DFT results

Formula, Space group, Theory, Result
Fe5Co2, "R-3m, No. 166", r2SCAN, imaginary part of the interband dielectric function at 0.5 eV 31; imaginary part of the interband dielectric function at 0.75 eV 27; imaginary part of the interband dielectric function at 1 eV 28; imaginary part of the interband dielectric function at 1.25 eV 23; imaginary part of the interband dielectric function at 1.5 eV 21; imaginary part of the interband dielectric function at 2 eV 18
Sr2AuIn8, P4/mmm, r2SCAN, imaginary part of the interband dielectric function at 3 eV 7.4; imaginary part of the interband dielectric function at 5 eV 3.5